DFT results

Crystal	Symmetry	Case	Theory	Remark	Result
CaAgSeBr	No. 166	same cell size and shape as CaAgSeI	rVV10	without LO-TO splitting	ω_max(Γ) 220 cm⁻¹
AlAsS4	No. 82	-	DD-RSH-CAM	-	theoretical smallest direct gap 3.731 eV
PtRu3	Pm-3m	-	PET-OMat-S (machine-learned potential)	-	ΔEf 0.1 eV per atom
HfNb3S8	C2/m	-	rVV10	-	B0 45 GPa
Sc4SSe5	C2/m	-	PET-MAD-S 1.6 (machine-learned potential)	without LO-TO splitting	ω_max(Γ) 316 cm⁻¹
RbLuRuH6	No. 216	-	r²SCAN+D3(BJ)-ATM	-	conduction-band effective mass 0.80 m_e
Pt3Li2	No. 164	-	HSE06	without LO-TO splitting	ω_max(Γ) 473 cm⁻¹
KInO2	No. 33	-	TM	-	cell volume per atom 17 Å³ per atom
ZnSiSe3	No. 148	-	SevenNet-l3i5 (machine-learned potential)	-	wavenumber of the lowest-lying optical phonon at the Brillouin zone centre (negative if imaginary) 42.13 cm⁻¹
double perovskite Sr2AlTaO6	Fm-3m	at 5 GPa	HSE06	-	theoretical smallest direct gap 5.247 eV
SrHfF6	No. 225	-	r2SCAN	without LO-TO splitting	ω_max(Γ) 629 cm⁻¹
Cr3Si-type Nb3Si	-	+1% axial strain in the [110] direction	MS-PBEl	-	density of states within about 0.2 eV of the Fermi energy 1.302 states/eV per atom; E_strain 0.945 meV/atom; axial stress under uniaxial loading (tensile positive) 2.004 GPa
Sc3Y2GaN6	No. 156	same cell size and shape as Sc3In2GaN6	HISS	-	theoretical band gap 3.8 eV
CoB	No. 62	(001) biaxial strain, ε = +1.6%	rev-vdW-DF2	-	density of states within about 0.2 eV of the Fermi energy 0.258 states/eV per atom; E_strain 5.833 meV/atom; average in-plane normal stress (+ tensile, − compressive) 7.475 GPa
Zr2FeZn	No. 123	-	PBEsol	-	B0 132 GPa
K2ThCl4IBr	Cm	-	DD-PBE0	-	theoretical smallest direct gap 7.199 eV